Calculated properties

Rh5Zn (P4/mmm), +2.4% biaxial strain in the (001) plane, other dimensions held
functional: SevenNet-0 (machine-learned potential)
lowest Γ-point phonon frequency excluding acoustic modes (imaginary reported as negative): 57.31 1/cm

Cu1 Ga1 Pd1 Ru1 (Pmmm)
functional: hybrid DFT (HSE06)
average DOS within approximately ±0.2 eV of the Fermi level: 0.530 states/eV per atom
⟨v_F⟩: 4.015 10⁵ m/s

Cd1 Pb1 Se4 Sn2 (C2/m)
functional: DFT (r2SCAN)
orientationally averaged effective hole mass (harmonic average): 0.185 m_0

Ir2 Ni1 (P-3m1), uniaxial strain ∥ [11-20]: +1%
functional: DFT (r2SCAN)
mean atomic volume: 13 A^3/atom

Cd2 S5 Se3 Zn6 (P3m1)
functional: optB88-vdW
m_e*: 0.13 m_0

Ca2 Li1 N1 S1 (P4/mmm)
functional: DFT (PBEsol)
remark: doubtful
orientationally averaged effective hole mass (harmonic average): 0.436 m_0

Ag1 Pd1 Sr2 (P4/mmm)
functional: TM
mean atomic volume: 27 A^3/atom

tungsten diphosphide (WP2) (C2/m), under biaxial strain of +3% in the (100) plane
functional: PET-OMat-S (machine-learned potential)
lowest Γ-point phonon frequency excluding acoustic modes (imaginary reported as negative): 124.8 1/cm

Au2 Ca1 Sr1 Zn1 (Imm2)
functional: AM05
mean atomic volume: 24 A^3/atom

A15 Mo3Ir, uniaxial strain ∥ [111]: -1%
functional: mBEEF
average DOS within approximately ±0.2 eV of the Fermi level: 1.019 states/eV per atom
energy difference ΔE with respect to the unstrained lattice: 1.433 meV per atom
uniaxial stress (tension positive): -2.744 GPa

F4 Lu1 S4 Sc3 (I4mm)
functional: SevenNet-0+D3(BJ) (machine-learned potential)
mean atomic volume: 14 A^3/atom

Ag1 Hf2 Pd1 (P4/mmm)
functional: hybrid DFT (HSE06)
calculated band gap: 0.0 eV

Cd1 F6 Mg1 Rb2 (Fm-3m)
functional: DFT (r2SCAN)
calculated density: 4.643 g/cm3
average nearest-neighbor distance: 2.215 Å
a-axis lattice constant: 8.449 Å
average distance from the Cd site to its 6 nearest neighbors: 2.234 Å

white elemental phosphorus (P-1), P = 1.5 GPa
functional: PET-MAD-S 1.6+D3(BJ) (machine-learned potential)
lowest Γ-point phonon frequency excluding acoustic modes (imaginary reported as negative): 23.18 1/cm

ordered Mg0.5Hg0.5O (R-3m)
functional: PET-OMAD-S (machine-learned potential)
remark: without LO-TO splitting
ω_max(Γ): 655 1/cm

Sr3Al2As4 (C2/c)
functional: DFT (PBEsol)
remark: doubtful
static k value: 18

In2PbBr2I2 (C2/m), +1.6% biaxial strain in the (100) plane
functional: M05
calculated band gap: 2.9 eV

ordered W0.625Mo0.375 (P-4m2)
functional: PET-MAD-S 1.6 (machine-learned potential)
remark: without LO-TO splitting
ω_max(Γ): 245 1/cm

Ge1 Ni2 Pd1 Pt1 Si1 (P4mm), -2.4% [110] uniaxial strain, lateral dimensions fixed
functional: hybrid DFT (HSE06)
calculated band gap: 0.0 eV

TaNbRu (I4mm)
functional: PET-MAD-S 1.6 (machine-learned potential)
mean atomic volume: 17 A^3/atom

Cl4 Pb1 Sn1 (P-1)
functional: DFT (r2SCAN)
Sn–neighbour distance averaged over the 7 closest atoms: 2.992 Å

ordered ZnSe0.75Te0.25 (I-42m)
functional: Stillinger-Weber (force field)
mean atomic volume: 24 A^3/atom

Ag1 Al5 (Pmmm)
functional: DFT (PBEsol)
mean atomic volume: 16 A^3/atom

gallium(III) arsenate (GaAsO4) (I4_1/amd)
functional: DFT (PBEsol)
⟨ε_∞⟩: 4.490
static refractive index n(0) averaged over directions: 2.119

Ag1 Ba1 Sr1 Zn1 (F-43m)
functional: DFT (r2SCAN)
mean atomic volume: 32 A^3/atom

CdGa4P4Se (R3m), +1% uniaxial strain along [0001]
functional: DD-r2SCANH
calculated band gap: 2.2 eV

Br3 Cl3 Ge2 Sr1 (Cm)
functional: DFT (LDA)
orientationally averaged effective hole mass (harmonic average): 1.217 m_0

BaPd (R-3m)
functional: DFT (r2SCAN)
calculated density: 5.224 g/cm3
average nearest-neighbor distance: 2.992 Å
a-axis lattice constant: 4.613 Å
c: 25.23 Å
average distance from the Pd site to its 3 nearest neighbors: 2.663 Å

ordered MgSb1.25As0.75 (P1)
functional: WC
mean atomic volume: 32 A^3/atom

Cd1 Mg1 S1 Se1 (P1)
functional: r2SCAN+rVV10
mean atomic volume: 25 A^3/atom

H1 K1 O2 Se1 (P2_1/m)
functional: DFT (PBEsol)
modulus of rigidity (Hill average): 10.56 GPa
isotropic Young's modulus in the Voigt–Reuss–Hill (VRH) scheme: 26.62 GPa
VRH Poisson's ratio: 0.261
aggregate compressional wave velocity V_P: 3.288 km s⁻¹
isotropic aggregate V_S: 1.871 km s⁻¹

Cu2 La1 O2 Sc1 Te2 (P4mm)
functional: DFT (PBEsol)
lowest Γ-point phonon frequency excluding acoustic modes (imaginary reported as negative): 42.61 1/cm